DFT results

| compound | case | method | remark | result |
|---|---|---|---|---|
| wurtzite AlN with Ca on 8.33% of the cation sites and Ti on 8.33% of the cation sites | (0001) film at -1% biaxial strain, one quasi-random Al40Ca4Ti4N48 cell, lowest unconstrained path found for polarization reversal in 48 formula units | r2SCAN+rVV10 | not checked against measurements | ferroelectric switching barrier 85.6 meV per formula unit |
| polar o-ZrO<sub>2</sub> co-doped on the cation sublattice with Y (6.25%) and W (3.12%) | fully relaxed, one Zr<sub>29</sub>Y<sub>2</sub>WO<sub>64</sub> SQS, uniform shift-across (SA) switching path through Pbcm, O passing through the cation planes | r2SCAN+rVV10 | not checked against measurements | ferroelectric switching barrier 128.8 meV per formula unit; energy offset of the reversed-polarization state from the starting state, without dopant migration 0.6 meV per formula unit; P<sub>s</sub> = ΔP/2 along the c axis 66.8 μC/cm2 |
| polar orthorhombic Hf<sub>0.5</sub>Zr<sub>0.5</sub>O<sub>2</sub> (space group Pca2₁) | ε = +2% (biaxial), (011) film, Hf<sub>16</sub>Zr<sub>16</sub>O<sub>64</sub> SQS supercell, uniform P reversal, oxygen moving across the cation planes via a Pbcm structure | DFT-PBEsol | not checked against measurements | ferroelectric switching barrier 149.1 meV per formula unit; P<sub>s</sub> = ΔP/2 along the c axis 70.1 μC/cm2 |
| polar orthorhombic (Pca2_1) Hf<sub>0.5</sub>Zr<sub>0.5</sub>O<sub>2</sub>, Al on 3.12% of cation sites, Sc on 3.12% of cation sites, compensating O vacancies on 1.56% of O sites | stress-free, one Hf<sub>15</sub>Zr<sub>15</sub>AlScO<sub>63</sub> SQS, homogeneous ferroelectric reversal along the tetragonal-mediated path | HSE06 on r2SCAN+rVV10 geometries | not checked against measurements | ferroelectric switching barrier 47.5 meV per formula unit |
| polar o-phase HfO<sub>2</sub> (Pca21, No. 29) with anion-site fractions of 1.56% N and 1.56% H | free of stress, Hf<sub>32</sub>O<sub>62</sub>NH per cell, coherent 180° polarization switching through the tetragonal (t) phase | DFT-PBEsol | not checked against measurements | ferroelectric switching barrier 76.1 meV per formula unit; energy offset of the reversed-polarization state from the starting state, without dopant migration 3.0 meV per formula unit; P<sub>s</sub> = ΔP/2 along the c axis 53.1 μC/cm2 |
| polar o-HfO<sub>2</sub> co-doped on the cation sublattice with Sr (6.25%) and Ta (12.5%) | fully relaxed, one Hf<sub>26</sub>Ta<sub>4</sub>Sr<sub>2</sub>O<sub>64</sub> SQS, uniform shift-across (SA) switching path through Pbcm, O passing through the cation planes | r2SCAN+rVV10 | not checked against measurements | ferroelectric switching barrier 149.8 meV per formula unit; energy offset of the reversed-polarization state from the starting state, without dopant migration -0.3 meV per formula unit; P<sub>s</sub> = ΔP/2 along the c axis 72.7 μC/cm2 |
| Mg-Hf co-doped wurtzite GaN with 16.7% Mg and 16.7% Hf on the cation sites | (0001) film biaxially strained by 0%, one Ga<sub>32</sub>Mg<sub>8</sub>Hf<sub>8</sub>N<sub>48</sub> SQS, P reversal in 48 f.u., lowest path found, path unconstrained | DFT (r2SCAN) | not checked against measurements | ferroelectric switching barrier 84.6 meV per formula unit |
| wurtzite GaN with Sr on 4.17% of the cation sites and Ti on 4.17% of the cation sites | stress-free, one quasi-random Ga44Sr2Ti2N48 cell, uniform polarization reversal through the layered hexagonal structure | DFT-PBEsol | not checked against measurements | ferroelectric switching barrier 415.0 meV per formula unit; energy offset of the reversed-polarization state from the starting state, without dopant migration 3.8 meV per formula unit; P<sub>s</sub> = ΔP/2 along the c axis 130.5 μC/cm2 |
| polar orthorhombic (Pca21) Hf<sub>0.5</sub>Zr<sub>0.5</sub>O<sub>2</sub> with Ba on 3.12% of the cation sites and compensating vacancies on 1.56% of the O sites | uniform switching with polar-spacer interchange, (001) film, ε<sub>biax</sub> = +1%, one quasirandom Zr<sub>16</sub>Hf<sub>15</sub>BaO<sub>63</sub> cell | DFT (r2SCAN) | not checked against measurements | ferroelectric switching barrier 27.8 meV per formula unit; energy offset of the reversed-polarization state from the starting state, without dopant migration 20.1 meV per formula unit; P<sub>s</sub> = ΔP/2 along the c axis 43.2 μC/cm2 |
| wurtzite-phase ZnO in which sulfur occupies 8.33% of the anion positions | stress-free Zn<sub>48</sub>O<sub>44</sub>S<sub>4</sub> supercell, coherent polarization reversal via the layered hexagonal structure | DFT-PBEsol | not checked against measurements | ferroelectric switching barrier 156.0 meV per formula unit; energy offset of the reversed-polarization state from the starting state, without dopant migration 0.0 meV per formula unit; P<sub>s</sub> = ΔP/2 along the c axis 83.4 μC/cm2 |
| polar o-HfO<sub>2</sub> co-doped on the cation sublattice with Sr (6.25%) and Mo (6.25%) | fully relaxed, one Hf<sub>28</sub>Sr<sub>2</sub>Mo<sub>2</sub>O<sub>64</sub> SQS, uniform shift-across (SA) switching path through Pbcm, O passing through the cation planes | DFT-PBEsol | not checked against measurements | ferroelectric switching barrier 138.1 meV per formula unit; energy offset of the reversed-polarization state from the starting state, without dopant migration 3.2 meV per formula unit; P<sub>s</sub> = ΔP/2 along the c axis 68.6 μC/cm2 |
| ferroelectric Pca21-phase Hf<sub>0.5</sub>Zr<sub>0.5</sub>O<sub>2</sub> with uncompensated V_O (1.56% of O sites) | ε = 0% (biaxial), (111) film, Hf<sub>16</sub>Zr<sub>16</sub>O<sub>63</sub> SQS supercell, uniform P reversal, oxygen moving across the cation planes via a Pbcm structure | DFT (r2SCAN) | not checked against measurements | ferroelectric switching barrier 156.9 meV per formula unit; energy offset of the reversed-polarization state from the starting state, without dopant migration -0.1 meV per formula unit; P<sub>s</sub> = ΔP/2 along the c axis 67.9 μC/cm2 |
| wurtzite GaN with Ca on 8.33% of the cation sites and Si on 8.33% of the cation sites | (0001) film at 0% biaxial strain, one quasi-random Ga40Ca4Si4N48 cell, lowest unconstrained path found for polarization reversal in 48 formula units | r2SCAN+rVV10 | not checked against measurements | ferroelectric switching barrier 99.9 meV per formula unit |
| o-ZrO<sub>2</sub> (Pca2_1) anion-doped with Se on 3.12% of the anion sublattice | stress: 0, cell: Zr<sub>32</sub>O<sub>62</sub>Se<sub>2</sub>, polarization reversal path: lowest found without constraints, formula units switched: 32 | DFT-PBEsol | not checked against measurements | ferroelectric switching barrier 20.7 meV per formula unit |
| polar orthorhombic (Pca21) ZrO<sub>2</sub> with In on 6.25% of the cation sites and compensating vacancies on 1.56% of the O sites | uniform switching with polar-spacer interchange, (111) film, ε<sub>biax</sub> = +2%, one quasirandom Zr<sub>30</sub>In<sub>2</sub>O<sub>63</sub> cell | r2SCAN+rVV10 | not checked against measurements | ferroelectric switching barrier 24.9 meV per formula unit; energy offset of the reversed-polarization state from the starting state, without dopant migration 5.9 meV per formula unit; P<sub>s</sub> = ΔP/2 along the c axis 44.0 μC/cm2; spontaneous polarization along the film normal 25.1 μC/cm2 |
| polar o-HfO<sub>2</sub> co-doped on the cation sublattice with La (3.12%) and V (3.12%) | stress-free, one SQS (Hf<sub>30</sub>LaVO<sub>64</sub>), homogeneous switching, polar layers become spacers and spacers become polar | HSE06 on r2SCAN+rVV10 geometries | not checked against measurements; may be too low, as this method's own top may lie elsewhere; another path to the same state is lower | ferroelectric switching barrier 27.0 meV per formula unit |
| Pca2₁ ZrO<sub>2</sub> with 6.25% Al on cation sites and 3.12% H on anion sites | stress-free, one SQS (Zr<sub>30</sub>Al<sub>2</sub>O<sub>62</sub>H<sub>2</sub>), homogeneous switching, polar layers become spacers and spacers become polar | DFT-PBEsol | not checked against measurements | ferroelectric switching barrier 39.0 meV per formula unit; energy offset of the reversed-polarization state from the starting state, without dopant migration 29.4 meV per formula unit; P<sub>s</sub> = ΔP/2 along the c axis 47.2 μC/cm2 |
| polar orthorhombic ZrO<sub>2</sub> (space group Pca2₁) | (011) film, ε<sub>biax</sub> = +2%, homogeneous ferroelectric switching with a tetragonal intermediate structure | DFT (LDA) | not checked against measurements | ferroelectric switching barrier 47.3 meV per formula unit; P<sub>s</sub> = ΔP/2 along the c axis 51.9 μC/cm2 |
| polar orthorhombic (Pca21) HfO<sub>2</sub> with Y on 6.25% of the cation sites and compensating vacancies on 1.56% of the O sites | (001) film biaxially strained by -2%, one Hf<sub>30</sub>Y<sub>2</sub>O<sub>63</sub> SQS, P reversal in 32 f.u., lowest path found, path unconstrained | r2SCAN+rVV10 | not checked against measurements; the path passes a structure below both polar states | ferroelectric switching barrier 30.4 meV per formula unit |
| wz-ZnS with a cation-site Mg concentration of 41.7% | zero external stress, single Zn<sub>28</sub>Mg<sub>20</sub>S<sub>48</sub> SQS cell, lowest-lying free (unconstrained) switching path found, 48-f.u. cell | r2SCAN+rVV10 | not checked against measurements | ferroelectric switching barrier 70.4 meV per formula unit |
| wurtzite AlN with Be on 8.33% of the cation sites and Sn on 8.33% of the cation sites | stress-free, one quasi-random Al40Be4Sn4N48 cell, lowest unconstrained path found for polarization reversal in 48 formula units | DFT (r2SCAN) | not checked against measurements | ferroelectric switching barrier 81.5 meV per formula unit |
| polar orthorhombic (Pca21) Hf<sub>0.5</sub>Zr<sub>0.5</sub>O<sub>2</sub> with Sc on 12.5% of the cation sites and compensating vacancies on 3.12% of the O sites | uniform switching with polar-spacer interchange, (001) film, ε<sub>biax</sub> = 0%, one quasirandom Hf<sub>14</sub>Zr<sub>14</sub>Sc<sub>4</sub>O<sub>62</sub> cell | DFT (LDA) | not checked against measurements | ferroelectric switching barrier 35.3 meV per formula unit; energy offset of the reversed-polarization state from the starting state, without dopant migration 34.1 meV per formula unit; P<sub>s</sub> = ΔP/2 along the c axis 38.5 μC/cm2 |
| wz-ZnO with a cation-site Ca concentration of 25% | (0001) film biaxially strained by +2%, one Zn<sub>36</sub>Ca<sub>12</sub>O<sub>48</sub> SQS, P reversal in 48 f.u., lowest path found, path unconstrained | HSE06 on r2SCAN+rVV10 geometries | not checked against measurements | ferroelectric switching barrier 34.8 meV per formula unit |
| wurtzite AlN with Zn on 4.17% of the cation sites and Ge on 4.17% of the cation sites | stress-free, one quasi-random Al44Zn2Ge2N48 cell, uniform polarization reversal through the layered hexagonal structure | r2SCAN+rVV10 | not checked against measurements | ferroelectric switching barrier 255.2 meV per formula unit; energy offset of the reversed-polarization state from the starting state, without dopant migration 1.8 meV per formula unit; P<sub>s</sub> = ΔP/2 along the c axis 135.4 μC/cm2 |